Simulation summary

1. Fm-3m NiSi2(111) on P2/c LuTaO4(010): r2SCAN+rVV10 (remark: this method failed a lab check: work of separation) separation work 0.60 J/m^2
2. YAlO3(100) (Pnma) on RuIn3(101) (P4_2/mnm): r2SCAN+rVV10 with HSE06 band edges valence band discontinuity ΔE_v (positive if higher in the film) -4.21 eV, conduction band discontinuity ΔE_c (positive if higher in the film) 2.58 eV
3. ZnSe2(100) (Pa-3) with a ZrN(100) (Fm-3m) overlayer: r2SCAN+rVV10 (remark: this method failed a lab check: work of separation) separation work 1.84 J/m^2
4. BaSrTi2O6(100) (I4mm) [perovskite (110)] with a Pd4S(100) (P-42_1c) overlayer: r2SCAN+rVV10 (remark: this method failed a lab check: work of separation) separation work 1.10 J/m^2